silicon, carbon–hydrogen complex (C(Si)–H(i)), charge 0, C3v symmetry, local vibrational mode: the highest of 4, mainly a stretch of C-H by DFT (r2SCAN) → share of the mode's kinetic energy (on the defect's H) 0.93, share of the mode's kinetic energy (on the defect's C) 0.07, angle of the motion from a ⟨111⟩ direction (for the defect's H) 0 degrees